| crystal | space group | case | theory | theoretical band-gap energy [eV] |
|---|---|---|---|---|
| Sr<sub>2</sub>Ag | #58 | at a pressure of 4 GPa | r2SCAN | 0.0 |